CaCo2Ge2 (I4/mmm) by PBEsol → formation energy from the elements -0.52 eV/atom
indium(I) tetrafluoroborate (F-43m) by r2SCAN+rVV10 → formation energy from the elements -2.65 eV/atom
LiClF2 (C2) by r2SCAN+rVV10 → formation energy from the elements -1.78 eV/atom
WSeS (R3m) by r2SCAN+rVV10 → formation energy from the elements -0.76 eV/atom
CdZnSi2O6 (P21/c) by r2SCAN → formation energy from the elements -2.41 eV/atom
LiTe2Cl3 (C2/m) by r2SCAN+D4 → formation energy from the elements -0.96 eV/atom
Rb2NiP (P-3m1) by r2SCAN+rVV10 → formation energy from the elements -0.32 eV/atom
ThSnPo (I4/mmm) by r2SCAN+rVV10 → formation energy from the elements -0.96 eV/atom
Y2AgCd (P4/mmm) by r2SCAN → formation energy from the elements -0.35 eV/atom
CaInBr3 (Cmcm) by r2SCAN → formation energy from the elements -1.70 eV/atom
Li2LuON (P3m1) by r2SCAN → formation energy from the elements -1.93 eV/atom
Li2PtP (P3m1) by r2SCAN → formation energy from the elements -0.81 eV/atom